formula, case, method, remark, "log10 of an upper bound on the rate constant in s⁻¹ (300 °C, in 100 Pa of N2)"
gas-phase reaction Sc(acac)3 → Sc(acac)2 + acac, acac: acetylacetonate, a collision-limit estimate on PBE0-D3(BJ) with Lindemann falloff, not checked against measurements, -19.1
gas-phase reaction Al(N(CH3)2)2(CH3O) → Al(N(CH3)2)(CH3O) + N(CH3)2, -, a collision-limit estimate on r²SCAN-D4//PBE0-D3(BJ) with Lindemann falloff, not checked against measurements, -11.8
gas-phase reaction Ir(MeCp)(cod) → Ir(cod) + MeCp, "cod: 1,5-cyclooctadiene", a collision-limit estimate on r²SCAN-D4//PBE0-D3(BJ) with Lindemann falloff, not checked against measurements, -19.3
gas-phase reaction CH3NC(CH3)NCO → CH3NC(CH3)N + CO, -, a collision-limit estimate on ωB97M-V//PBE0-D3(BJ) with Lindemann falloff, "not checked against measurements; unsure, as CCSD(T) disagrees; a species has a lower, rearranged form; the products need a change of spin", -8.8